According to HSE06, W substituting for Ba (WBa) in rhombohedral double perovskite Ba2BiTaO6 (1 in every 6 substituted) has an average distance from the dopant site to its 3 nearest neighbors of 2.169 Å and a ΔV/V (per-atom volumes) of -3.041 %.
At the HSE06 level, Si substituting for O (SiO) (site 8 of 8) in triclinic BiTaO4 (1 in every 16 substituted) shows an average distance from the dopant site to its 3 nearest neighbors of 2.375 Å and a ΔV/V (per-atom volumes) of 6.201 %.
According to r²SCAN+rVV10, Si substituting for Se (SiSe) in CdI2-type SnSe2 (1 in every 18 substituted) has an average distance from the dopant site to its 3 nearest neighbors of 2.527 Å and a ΔV/V (per-atom volumes) of -2.515 %.
At the r²SCAN level, P substituting for N (PN) (3-fold site) in orthorhombic KH8N3 (C2221, No. 20) (1 in every 18 substituted) shows an average distance from the dopant site to its 3 nearest neighbors of 1.736 Å and a ΔV/V (per-atom volumes) of 5.428 %.
According to r²SCAN+rVV10, Re substituting for Te (ReTe) (site 1 of 3) in alpha-As2Te3 (1 in every 18 substituted) has an average distance from the dopant site to its 3 nearest neighbors of 2.401 Å and a ΔV/V (per-atom volumes) of -4.768 %.
According to r²SCAN, I substituting for Se (ISe) (3-fold site) in trigonal ScCuSe2 (P3m1, No. 156) (1 in every 18 substituted) has an average distance from the dopant site to its 3 nearest neighbors of 2.980 Å and a ΔV/V (per-atom volumes) of 1.060 %.